1. gaseous Mo(vtms)(CO)5, name: pentacarbonyl(vinyltrimethylsilane)molybdenum: binary-encounter-Bethe (BEB) theory on Hartree-Fock orbitals with an ωB97M-V threshold (remark: not checked against measurements) total electron impact ionisation cross-section at 50 eV 30.6 Å², total electron impact ionisation cross-section at 70 eV 33.3 Å², total electron impact ionisation cross-section at 100 eV 33.2 Å², total electron impact ionisation cross-section at 200 eV 27.2 Å², total electron impact ionisation cross-section at 500 eV 16.4 Å², total electron impact ionisation cross-section at 1000 eV 10.1 Å²
2. gaseous Fe(iPr-amd)2, name: bis(N,N'-diisopropylacetamidinato)iron: binary-encounter-Bethe (BEB) theory on G0W0 levels//ωB97X-D3(BJ) (remark: not checked against measurements) total electron impact ionisation cross-section at 50 eV 56.4 Å², total electron impact ionisation cross-section at 70 eV 59.9 Å², total electron impact ionisation cross-section at 100 eV 58.5 Å², total electron impact ionisation cross-section at 200 eV 46.9 Å², total electron impact ionisation cross-section at 500 eV 27.9 Å², total electron impact ionisation cross-section at 1000 eV 17.0 Å²